compound, space group, functional, volume [A^3/atom]
CsRbS, "F-43m, cubic", vdW-DF-cx, 40.9
TaNiPt2, "Pmmn, orthorhombic", DFT-r2SCAN, 14.5
Na4Sn2Ge3O12, "R-3c, rhombohedral", DFT-r2SCAN, 13.3
LaAg2Cd8Tl, "I4_1/amd, tetragonal", DFT-r2SCAN, 22.3
La9Ta2PoO21, "P1, triclinic", r²SCANh, 15.3
Ga6As4O15, P63mc, DFT-r2SCAN, 13.0
Hf3Bi2N2, "P6_3/mmc, hexagonal", DFT-r2SCAN, 18.8
Hf2SnO6, "P4_2/mnm, tetragonal", DFT-HSE06, 12.4
Sr2AgSF3, "P4/nmm, tetragonal", DFT-r2SCAN, 17.7
SrCu2SiSe4, P3121, r²SCAN+rVV10, 22.9
AuInS2, "R-3m, rhombohedral", DFT-HSE06, 23.9
GaAl2GeSiAs3, "R3m, rhombohedral", DFT-r2SCAN, 22.5